crystal  symmetry  case  functional  remark  result
TiMoS4  P-6m2  neutral Mo-on-S antisite (next to 3 Mo), 24-atom cell, from the pure elements  PET-OMat-S (machine-learned potential)  doubtful: it includes the strain energy of another functional's geometry  formation energy E_f 3.2 eV
TaWSSe3  P3m1  Sb substituting for W, 1 in 4  MACE-MPA-0 (machine-learned potential)  doubtful: it includes the strain energy of another functional's geometry  ΔE_sub 3.3 eV
CuZnO2  -  (110) slab, thickness ≈ 8 Å, indexed as {110} in the underlying tetragonal cell, Pb substituted for the outermost Cu  PBEsol  -  average nearest-neighbor distance 1.903 Å; out-of-plane distance between the outermost atoms 6.544 Å; minimum distance d_min from a substitution site to any atom in the rest of the slab 2.192 Å
Hf3ZrN4Cl4  Cm  sheet, 1 layer  optB88-vdW  -  electron effective mass m* 0.62 mₑ
4H-zinc monosulfide  -  phosphorus incorporated on the sulfur sublattice (P(S)) (site 1 of 2), on 1 of 16 sublattice sites  HSE03  doubtful  total magnetization of the cell 0.000 Bohr magnetons; largest atomic spin magnetic moment 0.000 Bohr magnetons
rhombohedral PtCu4Al2  R3m  -  PBE  -  DOS near EF (about ±0.4 eV) 0.339 states/eV per atom
L12 Fe3Pt  -  (111)-oriented surface, film 8.5 angstroms in thickness  PBEsol  -  work function 5.0 eV
orthorhombic VWN2  Imm2  -  PBE  -  atomic volume 10 Å^3/atom